First-principles data

At the PBEsol + Boltzmann transport with a constant mean free path level, hexagonal Ni2HfSb (space group P6_3/mmc, #194) (r²SCAN geometry) (remark: the same calculation in r2SCAN missed its lab check; so anisotropic that a polycrystal's value can lie far from the mean) shows an ordinary weak-field Hall coefficient at 295 K (negative if electron-like) (field along a) of 2.33 ×10⁻¹⁰ m³/C, an ordinary weak-field Hall coefficient at 295 K (negative if electron-like) (field along c) of 4.99 ×10⁻¹⁰ m³/C and an ordinary weak-field Hall coefficient at 295 K (negative if electron-like) (averaged over directions) of 3.21 ×10⁻¹⁰ m³/C.
According to ωB97M-V//r2SCAN+rVV10, the reaction OH* + BuPO3H2 → O2P(OH)Bu* + H2O (BuPO3H2 = butylphosphonic acid) on hydroxylated monoclinic ZrO2(-111), with 4.5 bridging OH per nm² (1.33 nm² cell) (remark: not checked against measurements) has a reaction energy (from the separated reactants to the adsorbed products) of -2.97 eV, a reaction energy (from the separated reactants to the separated products) of -1.60 eV and a desorption energy of the gaseous product of 1.37 eV.
According to PBE0-D3(BJ)/SMD//B3LYP-D4, aqueous Si–O hydrolysis (cluster: Si(OSiH3)(OH)F-OSiH3, model for: SiO2, reagent: H2O, assisting species: H3PO4) (associative attack at 1 molar etchant, with 3 more water molecules included explicitly) (remark: this method missed its lab check) has a Gibbs energy of the reactant complex relative to the separated reactants (25 °C) of 15.5 kJ/mol, a Gibbs energy of the first transition state relative to the separated reactants (Si-O forms, 25 °C) of 64.9 kJ/mol, a Gibbs energy of the first intermediate relative to the separated reactants (adduct, 25 °C) of 41.2 kJ/mol, a Gibbs energy of the second transition state relative to the separated reactants (H transfer, 25 °C) of 52.3 kJ/mol, a Gibbs energy of the second intermediate relative to the separated reactants (adduct, 25 °C) of 48.6 kJ/mol and a Gibbs energy of the third intermediate relative to the separated reactants (adduct, 25 °C) of 56.2 kJ/mol.
According to transition-state theory on r2SCAN+rVV10, the reaction SiH4(g) + Cl* → H* + SiH3Cl(g) (exchange with a surface group; the two bonds swap partners) at a surface Sn atom next to Ge on Cl-covered Ge(001)-2×1 (2.56 nm² cell) (remark: not checked against measurements) has a log10 of the rate of crossing the barrier in s⁻¹ (from the gas at 1 Torr, per free site, 300 °C) of -7.0, a log10 of the rate of crossing the barrier in s⁻¹ (from the gas at 1 Torr, per free site, 400 °C) of -5.6 and a log10 of the rate of crossing the barrier in s⁻¹ (from the gas at 1 Torr, per free site, 500 °C) of -4.5.